When hexagonal magnesium hafnium carbide MgHf<sub>2</sub>C in No. 194 (cell parameters taken from MgTi<sub>2</sub>C) is calculated with r2SCAN, the average distance from each atom to its closest neighbor is 2.402 angstrom and the average of the 3 shortest interatomic distances from the Hf site is 2.185 angstrom.
When WO3 in Pm-3m (+3.6% biaxial strain in the (111) plane, other dimensions held) is calculated with HSE06, the average distance from each atom to its closest neighbor is 1.937 angstrom, the minimum distance from W to its nearest neighbors is 1.937 angstrom and the first-shell W bond distance (max.) is 1.937 angstrom.
We ran r2SCAN on tetragonal barium zinc silicide BaZnSi<sub>3</sub> in No. 119 (cell parameters taken from BaZnAl<sub>3</sub>) and found that its average distance from each atom to its closest neighbor is 2.759 angstrom and its average distance from the Si site to its first coordination shell is 2.656 angstrom.
When tetragonal intermetallic Y<sub>2</sub>PdAg in No. 123 ((110) in-plane biaxial strain of +2%, no out-of-plane cell relaxation) is calculated with r2SCAN, the average distance from each atom to its closest neighbor is 3.077 angstrom, the minimum distance from Ag to its nearest neighbors is 3.171 angstrom and the first-shell Ag bond distance (max.) is 3.668 angstrom.
We ran r2SCAN on orthorhombic Mn7 S3 Te4 in No. 44 (cell parameters taken from Zn<sub>7</sub>S<sub>3</sub>Te<sub>4</sub>) and found that its average distance from each atom to its closest neighbor is 2.472 angstrom and its average of the 4 shortest interatomic distances from the Mn site is 2.527 angstrom.
We ran r2SCAN on ZnYAl4 in P-3m1 (on the lattice of MgYAl4) and found that its average distance from each atom to its closest neighbor is 2.831 angstrom and its average of the 16 shortest interatomic distances from the Zn site is 3.206 angstrom.
When Ca3Sc2O6 in I4/mmm (on the lattice of Ca3Al2O6) is calculated with r2SCAN, the average distance from each atom to its closest neighbor is 1.984 angstrom and the average of the 5 shortest interatomic distances from the Sc site is 1.905 angstrom.
We ran PBEsol on LuMoN3 in Cmcm (on the lattice of BiMoN3) and found that its average distance from each atom to its closest neighbor is 1.975 angstrom and its average of the 5 shortest interatomic distances from the Lu site is 2.431 angstrom.